DFT results

formula  space group  theory  remark  ΔHf [eV/atom]  experiment
barium hexaboride  Pm-3m, cubic  rSCAN  doubtful: it includes the strain energy of another functional's geometry  -0.48  formation enthalpy = -79.6 kcal/mol (298 K)
CdSbS2Cl  C2/m, monoclinic  r2SCAN+D3(BJ)-ATM  -  -0.80  -